Calculated properties

amorphous SiO₂ with 4.1 OH per 100 Å² of surface, reaction O-H* + SiPh(OMe)3 → O-SiPh(OMe)2* + MeOH (SiPh(OMe)3 = trimethoxy(phenyl)silane), 1.45 nm² cell, gas at 10 Pa | transition-state theory on ωB97M-V//r2SCAN+rVV10 (remark: not checked against measurements; one patch of a glass that a learned potential made; the slab has a lower form) | k_B T² d ln k_des/dT for the gaseous product at 250 °C 0.38 eV | log10 k in s⁻¹ for the product desorption step at 250 °C 11.7
3C-silicon carbide [F4̄3m], gadolinium-for-carbon substitution (GdC), charge +3, Gd relaxed off the site, no free-carrier scattering, 1e20 defects/cm³ | HSE06 (partly with r2SCAN force constants) + T-matrix and Boltzmann transport (remark: the same calculation in r2SCAN missed its lab check on dopants that give free carriers; the defect's scattering is probably a little low; may not be converged in the phonon mesh; from a small supercell, whose images affect the defect strongly) | reduction in lattice thermal conductivity at room temperature 81 % | 1/κ_defective − 1/κ_pristine at room temperature 8.0 m K/kW
bare Ru(0001), reaction MoO2Br2 → MoOBr2* + O*, 1.01 nm² cell | optB88-vdW//r2SCAN+rVV10 (remark: not checked against measurements; a structure isn't fully relaxed; other bonds change too) | reaction energy to the adsorbed products relative to the separated reactants (annealed surface) -3.27 eV
C atom adsorbed on the surface of a freestanding 1T-SnS₂ monolayer | r2SCAN+rVV10 (remark: depends on the cell's size; the same atoms are lower as another defect; such values missed their lab check) | (−/2−) double acceptor level above the valence band 2.71 eV | (−/2−) double acceptor level below the conduction band -0.76 eV | ε(-1/-2) vs. vacuum -4.40 eV